Computed values

Within GGA-PBEsol, the (11$\bar{2}$0) surface of AuAsTe$_{2}$ (space group P3m1) (4.7 Å thick film) is found to have a surface energy per unit area of 0.15 J m-2. A neutral missing Cd atom in wurtzite CdO (-1% biaxial strain in the (0001) plane, 36-atom supercell) was studied in GGA-PBEsol (remark: doubtful: the moment doesn't fit the electron count, so bands are partly filled on this k-mesh), where its total spin moment m$_{s}$ of the cell equals 1.832 μ_B and its maximum atom-resolved spin moment equals 0.238 μ_B. A neutral missing C atom (site 2 of 3) in SiC (space group Imm2) (30-atom cell, Si-rich growth conditions) was studied in PET-OMat-S (machine-learned potential), where its ΔE$_{f}$ equals 2.61 eV. Ga-jadeite (GaNaSi$_{2}$O$_{6}$) was studied in GGA-PBEsol, where its m$_{h}$* (harmonic average over directions) equals 2.961 m_0. Within r2SCAN meta-GGA, SnNi$_{4}$Ti$_{4}$GeSi$_{2}$ (space group Pm) is found to have a calculated bandgap of 0.00 eV. Within GGA-PBEsol, a F atom occupying an O lattice site (next to 2 Al and 2 In) in AlInO$_{3}$ (space group R32) (substitution level 1/24) is found to have a length of lattice vector a of 5.222 angstrom, a c lattice constant of 13.64 angstrom, an average distance from the dopant site to its 4 nearest neighbors of 2.165 angstrom and a lattice volume change on a per-atom basis of 1.503 %. Al$_{2}$Ga$_{3}$As$_{3}$Sb$_{2}$ (space group I$\bar{4}$m2) was studied in SevenNet-0 (machine-learned potential), where its frequency of the lowest Γ-point optical mode (negative values denote imaginary frequencies) equals 45.02 cm-1. A two-dimensional (2D) nanosheet of GeSSe (space group P3m1) (3-layer stack) was studied in r2SCAN+D3(BJ) (remark: doubtful), where its ionization potential equals 5.72 eV. A neutral S vacancy in CdZnSSe (space group R3m) (28-atom cell) was studied in GGA-PBEsol, where its mean outward relaxation of the nearest neighbours around the defect equals -0.304 angstrom and its maximum host-atom displacement Δr$_{max}$ equals 0.587 angstrom. Al$_{3}$CuPt (space group P3m1) was studied in DFT-LDA (remark: doubtful: it includes the strain energy of another functional's geometry), where its heat of formation equals -0.59 eV atom⁻¹. Within HSE06@PBE, the (110) surface of hawleyite (CdS) (14.4 Å thick film) is found to have an EA of 4.27 eV. When CdS (P63mc) is measured, the electron affinity is 4.5 eV. Within GGA-PBEsol, Cd$_{4}$MgSSe$_{4}$ (space group Imm2) is found to have a V/N of 27.0 Å³ per atom.